PET-OMat-S (machine-learned potential) run on Cr1 Ta11 (Cmmm, No. 65) (remark: without LO-TO splitting) finished: highest phonon wavenumber at q = 0 (without LO–TO splitting) = 183 cm⁻¹
HSE06 hybrid DFT run on Co2 Mn1 Pd1 (P3m1, No. 156) (remark: doubtful: it includes the strain energy of another functional's geometry) finished: formation energy = -0.07 eV/atom
r2SCAN+rVV10 run on Ge2 Hf2 Ni4 Si2 Zr1 (Immm, No. 71) finished: density of electronic states g(E) within roughly 0.4 eV on either side of the Fermi level = 0.343 states/eV per atom
r2SCAN+D3(BJ) run on C8H8BrNO2 (P2_1, No. 4), strained +2.25% in shear between [100] and [010] finished: mean nearest-neighbor separation = 1.185 Å, shortest O nearest-neighbour distance = 1.227 Å, distance from O to its farthest first-shell neighbor = 1.437 Å
MACE-MPA-0 (machine-learned potential) run on Ge1 O4 Si1 (Cm, No. 8), Cm chemical order, 50% hetero-pairs finished: mean atomic volume = 19.3 Å³/atom
r2SCAN+D3(BJ) run on S7 Sn4 Te1 (P3m1, No. 156), -1.5% (0001) biaxial strain finished: mean atomic volume = 24.0 Å³/atom
optB88-vdW run on Cr1 Pt3 Se8 (C2/m, No. 12) (remark: doubtful: it includes the strain energy of another functional's geometry) finished: formation energy = -0.34 eV/atom
MGGAC run on AgCoF4 (Cmmm) finished: magnetization M = 0.00 μ_B/atom
r2SCAN meta-GGA run on MnTiVTe4 (Cm) (remark: not the ground state) finished: magnetization M = 0.81 μ_B/atom
PBEsol+DMFT run on Ni1 O8 V3 (Cm, No. 8) finished: highest long-lived on-site d-electron moment in the paramagnetic (PM) phase = 1.757 μ_B, largest instantaneous d-shell magnetic moment = 1.833 μ_B
r2SCAN meta-GGA run on Cu1 O4 S1 (I-4, No. 82) finished: formation energy = -1.24 eV/atom [experiment: Cu1 O4 S1 (Pnma): formation enthalpy = -184 kcal/mol (298 K, anhydrous crystalline)]
r2SCAN+rVV10 run on C4H10Cl2N10Zn (C2/c) (remark: doubtful) finished: harmonic mean of the directional hole effective masses = 7.715 mₑ
HSE06 hybrid DFT run on La2 Si1 Zn1 (P4/mmm, No. 123) (remark: doubtful) finished: density of electronic states g(E) within roughly 0.2 eV on either side of the Fermi level = 0.429 states/eV per atom
r2SCAN meta-GGA run on As1 Ge1 H1 Rb2 (P2_1/m, No. 11) finished: harmonic mean of the directional hole effective masses = 0.461 mₑ, shear modulus (VRH average) = 9.19 GPa, Hill-averaged Young's modulus = 24.19 GPa, ν_H = 0.316, polycrystalline longitudinal sound velocity = 3.028 km/s
SevenNet-l3i5 (machine-learned potential) run on Fe4 Hf3 V1 (P4/mmm, No. 123) (remark: without LO-TO splitting) finished: highest phonon wavenumber at q = 0 (without LO–TO splitting) = 263 cm⁻¹
PET-MAD-S 1.6 (machine-learned potential) run on S4 Sn3 Te2 (P-3m1, No. 164) (remark: doubtful: it includes the strain energy of another functional's geometry) finished: formation energy = -0.32 eV/atom